Y2Re4Si2BC (C2/m)
functional: DFT-PBE
remark: doubtful: the cell and its end members may not have kept one structure
energy of mixing from YRe2SiC and YRe2SiB in the Cmcm structure: -12.96 meV/atom